First-principles data

We ran DD-PBE0 on a substitutional nitrogen impurity (N_O) in an amorphous oxide of In and Ga in the atomic ratio 1:2 (at an O site originally bonded to Ga at 1.88 Å, Ga at 1.94 Å, Ga at 2.03 Å, Ga at 2.07 Å, Fermi level at the conduction band minimum, against ½N2 and ½O2) (remark: a learned potential made the glass; not checked against measurements, and a related check on crystals missed; one site in one model) and found that its formation energy (charge +1) is 6.51 eV and its formation energy (charge -1) is 3.54 eV.
We ran DD-PBE0 on O interstitial in an amorphous In-Ga mixed oxide (In:Ga = 3:1 by moles of metal) (at a site where it rests at charge 0 as a peroxide ion, with O bonded to In at 2.12 Å, In at 2.13 Å, In at 2.63 Å, and O bonded to In at 2.16 Å, In at 2.41 Å, In at 2.54 Å, Fermi level at the conduction band minimum, against ½O2) (remark: a learned potential made the glass; not checked against measurements, and a related check on crystals missed; one site in one model) and found that its formation energy (charge 0) is 0.87 eV and its formation energy (charge -2) is -0.81 eV.
We ran RPBE//rev-vdW-DF2 on Hf(HCl)NCl2 on Hf/N-terminated HfN(100) (remark: the same calculation in rev-vdW-DF2 missed its lab check) and found that its formation energy (against Hf(s), HCl(g), NH3(g) and H2(g)) is -4.25 eV.
When SiHI2 on Si-terminated MnP-type RhSi(011), axes b < a < c is calculated with rev-vdW-DF2 (remark: this method missed its lab check; some starts fell apart, so it may be short-lived), the formation energy (against HI(g), SiH4(g) and H2(g)) is -3.23 eV.
When SiCl2F adsorbed on Si-terminated PtSi(011) (axes b < a < c) is calculated with optB88-vdW//rev-vdW-DF2 (remark: the same calculation in rev-vdW-DF2 missed its lab check), the formation energy (against HF(g), SiH4(g), HCl(g) and H2(g)) is -4.01 eV.
When Ru(CH3C(O)CC(CH3)O)(acac)(CO)2 adsorbed on Al-terminated RuAl(100) (acac: acetylacetonate) is calculated with r²SCAN+rVV10//rev-vdW-DF2 (remark: the same calculation in rev-vdW-DF2 missed its lab check; a bond is so stretched that an adsorbate may be little more than its pieces), the formation energy (against Ru(s), CH4(g), H2O(g) and H2(g)) is 11.63 eV.
When NiCp adsorbed on Al/Ni-terminated NiAl(110) precovered with 12.2 Al per nm² (1.64 nm² cell) is calculated with r²SCAN+rVV10//rev-vdW-DF2 (remark: the same calculation in rev-vdW-DF2 missed its lab check on clean surfaces), the formation energy (against Ni(s), CH4(g) and H2(g)) is 4.44 eV.
When F on O's site in amorphous In-Ga-Zn oxide (In:Ga:Zn = 2:1:1) (at an O site originally bonded to Ga at 1.79 Å, Zn at 1.93 Å, In at 2.08 Å, Fermi level at the conduction band minimum, against ½F2 and ½O2) is calculated with r²SCAN (remark: a learned potential made the glass; not checked against measurements; one site in one model), the formation energy (charge +1) is -1.24 eV.
We ran r²SCAN+rVV10//rev-vdW-DF2 on NH2N* on Ru(0001) (remark: the same calculation in rev-vdW-DF2 missed its lab check) and found that its formation energy (against NH3(g) and H2(g)) is 0.51 eV.
We ran rev-vdW-DF2 on Ir(CH2CHCH2)2(CH2CHCH) on the Si-terminated IrSi(011) surface (axes b < a < c) (remark: this method missed its lab check) and found that its formation energy (against Ir(s), CH4(g) and H2(g)) is 7.84 eV.
We ran r²SCAN+rVV10//rev-vdW-DF2 on CH3C(CH)O adsorbed on Al/Rh-terminated RhAl(110) (remark: the same calculation in rev-vdW-DF2 missed its lab check) and found that its formation energy (against CH4(g), H2O(g) and H2(g)) is 2.76 eV.
When O at an interstitial site in amorphous In-Ga-Zn oxide (In:Ga:Zn = 2:1:2 at. ratio) (at a site where it rests at charge 0 as a peroxide ion, with O bonded to Ga at 1.88 Å, Zn at 2.01 Å, and O bonded to In at 2.12 Å, Zn at 2.16 Å, In at 2.50 Å, Fermi level at the conduction band minimum, against ½O2) is calculated with HISS (remark: a learned potential made the glass; not checked against measurements, and a related check on crystals missed; one site in one model), the formation energy (charge 0) is 0.88 eV and the formation energy (charge -2) is -1.44 eV.
We ran HSE06 (relaxed in HSE06) on interstitial F in amorphous In-Ga-Zn oxide (In:Ga:Zn = 1:3:2) (at a site where it rests at charge -1 as a fluoride ion, with F bonded to Ga at 1.98 Å, In at 2.37 Å, Fermi level at the conduction band minimum, against ½F2) (remark: a learned potential made the glass; not checked against measurements; one site in one model) and found that its formation energy (charge -1) is -2.97 eV.
We ran HSE06 on O-site vacancy in 2:1 Ga:Zn amorphous oxide (cation atomic ratio) (mean over 9 sites with 3 Ga around the O site, Fermi level at the conduction band minimum, against ½O2) (remark: a learned potential made the glass; not checked against measurements) and found that its formation energy (charge +2) is 5.11 eV.
We ran HSE06 on interstitial H in non-crystalline Ga2O3 (mean over sites, Fermi level at the conduction band minimum, against ½H2) (remark: a learned potential made the glass; not checked against measurements) and found that its formation energy (charge +1) is 0.20 eV, its formation energy (charge -1) is 0.28 eV and its formation energy (charge -1, counting only the hydride at -1) is 0.54 eV.
We ran optB88-vdW//rev-vdW-DF2 on CHCHC* on Ni(111) (remark: the same calculation in rev-vdW-DF2 missed its lab check) and found that its formation energy (against CH4(g) and H2(g)) is 3.68 eV.
When interstitial O in amorphous In-Ga-Zn oxide (In:Ga:Zn = 1:1:2) (at a site where it rests at charge 0 as a peroxide ion, with O bonded to Ga at 1.97 Å, Ga at 2.05 Å, and O bonded to Ga at 1.92 Å, Zn at 1.95 Å, Fermi level at the conduction band minimum, against ½O2) is calculated with r²SCAN (remark: a learned potential made the glass; not checked against measurements, and a related check on crystals missed; a single hole may be bound too weakly; one site in one model; includes a lasting rearrangement of the glass), the formation energy (charge -1) is 0.21 eV.
When an S vacancy near the interface between amorphous SiO2 and monolayer MoS2, SiO2 on top (1.5 Å into the monolayer MoS2 from interface 2, at a site bonded to 3 Mo, Fermi level at the VBM of monolayer MoS2, against orthorhombic S8) is calculated with HISS (remark: one site in one model; the defect moves or rebonds away from this site; not converged with the cell's size; not checked against measurements), the formation energy (charge +1) is 2.98 eV.
We ran HSE06 on an O vacancy in amorphous InGaZnO4 of low density (5.24 g/cm³) (mean over 7 sites with 2 Ga + 1 Zn around the O site, Fermi level at the conduction band minimum, against ½O2) (remark: a learned potential made the glass; not checked against measurements) and found that its formation energy (charge 0) is 3.64 eV.
We ran DD-PBE0 on N on O's site in amorphous In-Ga-Zn oxide (In:Ga:Zn = 3:1:2) (at an O site originally bonded to In at 2.08 Å, In at 2.16 Å, In at 2.20 Å, In at 2.28 Å, Fermi level at the conduction band minimum, against ½N2 and ½O2) (remark: a learned potential made the glass; not checked against measurements, and a related check on crystals missed; one site in one model) and found that its formation energy (charge +1) is 6.38 eV and its formation energy (charge -1) is 3.45 eV.
We ran HISS on interstitial F in amorphous Ga-Zn oxide (Ga:Zn = 1:2) (at a site where it rests at charge -1 as a fluoride ion, with F bonded to Zn at 1.98 Å, Zn at 2.09 Å, Zn at 2.13 Å, Fermi level at the conduction band minimum, against ½F2) (remark: a learned potential made the glass; not checked against measurements; one site in one model; includes a lasting rearrangement of the glass) and found that its formation energy (charge -1) is -4.16 eV.
When OH adsorbed on Cl-precovered Rh(111) with 7.0 Cl atoms per nm² (1.01 nm² cell) is calculated with optB88-vdW//rev-vdW-DF2 (remark: the same calculation in rev-vdW-DF2 missed its lab check on clean surfaces), the formation energy (against H2O(g) and H2(g)) is 0.53 eV and the change in adsorption energy from the clean surface (positive if weaker) is 0.58 eV.
When cyclo[CH2CH2CH2CHCH2CH2CHCH](ads) on Cu(111) is calculated with optB88-vdW//rev-vdW-DF2 (remark: the same calculation in rev-vdW-DF2 missed its lab check), the formation energy (against CH4(g) and H2(g)) is 7.24 eV.
When CCO* on Mo(111) is calculated with optB88-vdW//rev-vdW-DF2 (remark: the same calculation in rev-vdW-DF2 missed its lab check), the formation energy (against CH4(g), H2O(g) and H2(g)) is 1.38 eV.